compound	case	theory	remark	isotropic ¹¹⁵In hyperfine coupling a [MHz]	axial ¹¹⁵In hyperfine coupling b (A∥ = a + 2b) [MHz]
InP	V_P–Se_P, charge +1, spin 1/2, about C1 symmetry, nucleus: In with 3 P at 2.56 to 2.62 Å and 1 In at 3.29 Å, 4.1 Å from the atom with the most spin	DD-PBE0 on HSE06 geometries	this charge is never the stable one; the isotropic part lacks core polarization	1378	49.4
bixbyite In2O3	N_O–N_O, charge +2, spin 1, about C2 symmetry, nucleus: In with 6 O at 2.12 to 2.23 Å, 4.83 Å from the atom with the most spin, mean of 2 alike	DD-PBE0 on HSE06 geometries	the isotropic part lacks core polarization	5.82	0.53